| formula | system | method | remark | result |
|---|---|---|---|---|
| SiH3SiH2 adsorbed on Ru(0001) precovered with 1.9 acac per nm² | 1.59 nm² cell, acac: acetylacetonate | r²SCAN+rVV10//rev-vdW-DF2 | the same calculation in rev-vdW-DF2 missed its lab check on clean surfaces; an adsorbate has partly split; an adsorbed state may be short-lived; the clean surface's cell may differ in width | shift in adsorption energy vs. the clean surface (positive if weaker) 0.45 eV |
| 4H-SiC | antisite C on the Si sublattice neighboring interstitial C (C_Si–Cᵢ), 4H polytype, charge +1, Cs symmetry, local vibrational mode: the 2nd highest of 7 | HSE06 at r²SCAN's lattice | - | harmonic vibrational frequency 1146 1/cm |
| Mo(CH₃NCH₂) adsorbed on Si-terminated t-MoSi₂(112) | - | rev-vdW-DF2 | this method missed its lab check | E_f (vs. Mo(s), CH₄(g), NH₃(g), H₂(g)) 1.34 eV |
| A-type La₂O₃ | migration of the In interstitial, path: the lowest for long-range travel within one plane, charge +1 | r²SCAN | a rival form or path lies close; not checked against measurements | lowest principal component of the activation elastic dipole tensor, transition state minus the orientation average of the ground state (positive if the crystal expands) -1.4 eV; intermediate principal value of the saddle-point elastic dipole tensor relative to the orientation-averaged ground state (positive = expansive) 8.8 eV; largest eigenvalue of ΔPij = Pij(saddle) − ⟨Pij(ground state)⟩ averaged over orientations (positive for lattice expansion) 20.6 eV |
| hydroxylated monoclinic HfO₂(001) with 7.6×10¹⁴ cm⁻² bridging OH groups | reaction O-H* + (O)2Hf(NEtMe)2* → (O)3Hf(NEtMe)* + HNEtMe (later ligand exchange; following O-H* + Hf(NEtMe)4 → O-Hf(NEtMe)3* + HNEtMe and then O-H* + O-Hf(NEtMe)3* → (O)2Hf(NEtMe)2* + HNEtMe; the grafted Hf is bonded to three O of the surface), 1.06 nm² surface cell | rev-vdW-DF2//r²SCAN+rVV10 | not checked against measurements | ΔEr at the best site identified, products at infinite separation 0.52 eV |
| amorphous SiO2 with 4.1 OH per nm², carrying the product of O-H* + Mo(cht)(CO)3 → O-Mo(CO)3(cht·H)* | reaction Mo(CO)3(cht·H)* + H2 → Mo(CO)2(cht·H)(H2)* + CO, 1.45 nm² cell | optB88-vdW//r²SCAN+rVV10 | not checked against measurements; from a constrained structure, not a true saddle; one patch of a glass that a learned potential made; the slab has a lower form | transition-state energy relative to the adsorbed state 1.21 eV; transition-state energy referenced to the reactants at infinite separation 1.02 eV |
| isolated neutral Na–Na diatomic system | lowest state found, E(AB) − E(A) − E(B) | scalar-relativistic CCSD(T) | not checked against measurements | interaction energy ΔE_int at 0.8 Å 92.46 eV; interaction energy ΔE_int at 0.9 Å 56.11 eV; interaction energy ΔE_int at 1 Å 34.10 eV; interaction energy ΔE_int at 1.1 Å 21.02 eV; interaction energy ΔE_int at 1.2 Å 13.22 eV; interaction energy ΔE_int at 1.3 Å 8.511 eV |
| a free-standing (001) film of 6 cation layers cut from polar orthorhombic (Pca21) Hf0.5Zr0.5O2 | polar axis c, Hf and Zr in alternate planes, with 1 × (O replaced by 2 Cl) on each face per 26 Å² cell, faces named by its polarization as cut | HSE06 on r²SCAN+rVV10 geometries | not checked against measurements; the film left that phase as it relaxed, and what it became depends on the search | slab excess energy over the bulk crystal and isolated HCl and H₂O at 0 K, divided by the combined area of both faces 0.973 J/m^2; energy measured from bulk monoclinic (P21/c) and reservoirs of free HCl and H₂O at 0 K 334.7 meV per cation; vacuum level difference between the polar faces (positive minus negative) -0.07 eV |
| reactant complex of the gas-phase reaction HfCl4 + cyclo[NHSiH2NHSiH2] → Hf(cyclo[NSiH2NHSiH2])Cl3 + HCl | singlet; second reactant: a molecular model of a silazane ring of two Si; surface modeled: silicon nitride | ωB97M-V//ωB97X-D3(BJ) | not checked against measurements; a structure keeps a stray imaginary mode | ΔH(298 K) relative to separated reactants -90.3 kJ/mol |
| first intermediate in the aqueous cleavage of the Si-Si bond of SiH(OH)-SiH2 in the ring SiH(OH)(SiH2)3 (a cluster model of amorphous silicon) by HF | 3 further explicit waters, etchant at 1 mol/L, associative path; at this point: adduct | B3LYP-D4/C-PCM | - | Si-Si bond distance (bond to the leaving group) 2.541 angstrom; new Si–F bond length 1.775 angstrom; bond angle between the newly attached and departing groups 176 deg |
| gas-phase reaction RuH2(PF3)4 → RuH(PF3)4 + H | - | a collision-limit estimate on ωB97M(2)//PBE0-D3(BJ) | not checked against measurements | upper-limit estimate of log10(k∞ / s⁻¹) at T = 200 °C -19.7; upper-limit estimate of log10(k∞ / s⁻¹) at T = 300 °C -13.4; upper-limit estimate of log10(k∞ / s⁻¹) at T = 400 °C -8.9 |
| the gas-phase reaction Ir(C5Me5)(cod) + NH3 → Ir(NH2)(cod) + C5Me5H | cod: 1,5-cyclooctadiene | transition-state theory on r²SCAN-D4//PBE0-D3(BJ) | not checked against measurements; the saddle lies below the separated products; the functionals disagree widely; a species has a lower, rearranged form; the barrier from the reactants' complex may be much higher | log10 of the pseudo-first-order rate coefficient (s⁻¹) at 200 °C under 100 Pa of the co-reactant -15.2; log10 of the pseudo-first-order rate coefficient (s⁻¹) at 300 °C under 100 Pa of the co-reactant -12.3; log10 of the pseudo-first-order rate coefficient (s⁻¹) at 400 °C under 100 Pa of the co-reactant -10.3 |
| B1 MgO | C incorporated on the O sublattice (C_O), charge -2, Oh symmetry | HSE06 at r²SCAN's lattice | - | interatomic distance d_C–Mg from the defect C, averaged over 6 adjacent Mg atoms 2.056 angstrom |
| amorphous oxide with a metal composition of In:Ga:Zn = 4:1:1 | O atom (bonded to 2 In and 1 Ga; 3.42 Å from the defect) at an O vacancy (charge 0; the missing O was bonded to 2 In and 2 Ga; nearest metals Ga at 1.5 Å, Ga at 1.7 Å, In at 2.3 Å, In at 2.4 Å and Ga at 3.4 Å) | r²SCAN | not checked against measurements; a learned potential made the glass; the structure isn't a minimum in HSE06; with the core hole its sign may differ | initial-state O 1s core-level binding energy shift relative to the O average in the defect-free film -0.79 eV; initial-state chemical shift of the O 1s XPS binding energy from the same atom's defect-free value 0.12 eV |
| SiGe (F-43m) with Pb on 3.12% of the Si sites (7.3×10²⁰ cm⁻³) | ordered alloy, periodic array of neutral dopants, at the undoped r2SCAN lattice, no spin-orbit coupling | HSE06 on r²SCAN geometries | not checked against measurements | doped-to-undoped conduction band velocity ratio at the filling level for one electron per dopant, corrected for supercell band folding 1; spectral weight of the unfolded conduction band at the level corresponding to one electron per dopant 94 %; contribution of lead orbitals to the conduction band at the hypothetical Fermi surface for one electron per dopant 2.2 %; conduction-band character from the original atom on the dopant site before substitution, at the one-electron-per-dopant Fermi level 1.5 % |
| dissociation of CH₂ClCH₂Cl into CH₂ClCHCl and H in the gas phase | parent molecule: 1,2-dichloroethane | PBE0-D3(BJ)//ωB97X-D3(BJ) | not checked against measurements | bond cleavage energy at 0 K 3.93 eV |